DFT results

| Crystal | System | Theory | Remark | ⁹¹Zr isotropic hyperfine coupling constant [MHz] |
|---|---|---|---|---|
| monoclinic ZrO2 | germanium-carbon pair (Ge_Zr–C_O), charge -1, spin 1/2, on the O site with 4 Zr at a mean 2.21 Å, about C1 symmetry, nucleus: Zr with 6 O at 2.02 to 2.34 Å and 1 C at 2.32 Å, 2.32 Å from the atom with the most spin | DD-PBE0 on HSE06 geometries | this charge is never the stable one; the isotropic part is numerically unsure by about 3 MHz; the isotropic part lacks core polarization | -14.2 |